Calculated properties

Formula & Symmetry & Method & avg. NN distance at the Te site (3 neighbors) [angstrom] \\
\hline
Sn3GeTe8 & P2/m & rev-vdW-DF2 & 3.033 \\
Te$_{2}$SiO$_{6}$ & No. 14 & LDA & 1.918 \\
MoSnTe$_{4}$ & No. 10 & rev-vdW-DF2 & 2.888 \\
InScTe$_{2}$Se & No. 10 & PBEsol & 2.944 \\